Simulation summary

Task: estimate the DFT (PBEsol) result for an atomically thin sheet of TiPtSeS2Te.
Answer: mixing enthalpy ΔH_mix with respect to TiPtSe3Te and TiPtS3Te in the same 2D structure -18.98 meV per atom

Q: What does rev-vdW-DF2 give for an atomically thin sheet of GeBi2Te4 (R-3m) (number of layers: 1)?
A: The average nearest-neighbor distance ⟨dNN⟩ is 3.038 Å, the distance between the outermost atomic planes is 11.08 Å and the unit-cell parameter a is 4.334 Å.

Q: What does PBE+D3(BJ) give for an atomically thin sheet of HfSn2S4Se2 (Cm) (number of layers: 1)?
A: The computed electronic band gap is 0.7 eV.

Q: What does DFT (PBE) give for HfZrSiGeO8 (P2) (remark: doubtful)?
A: The hole effective mass (harmonic mean over directions) is 6.324 m0.

Task: estimate the DFT (PBEsol) result for the SrZrO3 (100) surface (Pnma) (thickness t = 11.6 Å).
Answer: ionization potential (IP) 5.9 eV

Task: estimate the DFT (PBE) result for neutral antisite Ru on the Cu sublattice (next to 2 Cu and 6 Ru) in Ru3Cu3Al2 (R-3m) (relative to the pure elements, supercell of 32 atoms) (remark: doubtful: it includes the strain energy of another functional's geometry).
Answer: ΔEf 0.9 eV

Task: estimate the MACE-MPA-0 (machine-learned potential) result for Al at the Mg position (site 2 of 2) in CdMg3O4 (P-4m2) (1 out of 12).
Answer: substitutional energy -1.0 eV

Q: What does DFT (PBEsol) give for the PdAu2 (001) surface (I4/mmm) (thickness t = 5.9 Å) (remark: doubtful: it includes the strain energy of another functional's geometry)?
A: The γ_surf is 1.3 J m⁻².

Q: What does r2SCAN meta-GGA give for the vacancy-ordered double perovskite Rb2TeCl6 (111) surface (thickness t = 6.1 Å)?
A: The computed lowest direct bandgap is 3.204 eV.

Q: What does MACE-MPA-0 (machine-learned potential) give for BaSrRuO4 (I4mm)?
A: The ΔHf is -2.2 eV atom⁻¹.

Q: What does DFT (PBEsol) give for Nb at the Ta position in TaRu (R-3m) (1 out of 16)?
A: The near-Fermi-level density of states (DOS, window half-width ≈ 0.4 eV) is 1.106 states/eV per atom.

Task: estimate the DFT (PBE) result for neutral antisite Ta on the Ru sublattice in TaRu3 (Pm-3m) (supercell size: 32 atoms, chemical potential limit: Ru-rich).
Answer: ΔEf 1.0 eV

Task: estimate the PW91 result for the Cu3Au-type Pt3Zn (111) surface (thickness t = 8.9 Å) (remark: doubtful: it includes the strain energy of another functional's geometry).
Answer: γ_surf 1.3 J m⁻²

Task: estimate the DFT (PBE) result for the InTiAs2 (11-20) surface (P3m1) (thickness t = 4.2 Å).
Answer: average nearest-neighbor distance ⟨dNN⟩ 2.684 Å, film thickness (nucleus to nucleus) 2.248 Å and shortest interatomic contact 2.585 Å

Q: What does DFT (PBEsol) give for Si substituting for B (site 2 of 2) in GaAl2B2N5 (R3m) (25% Si)?
A: The mean distance between the dopant and the closest atom is 1.758 Å and the per-atom volume change ΔV/V0 is 11.51 %.

Task: estimate the DFT (PBE) result for the LiAsSe2 (010) surface (Cc) (thickness t = 8.1 Å).
Answer: electron affinity χ 4.5 eV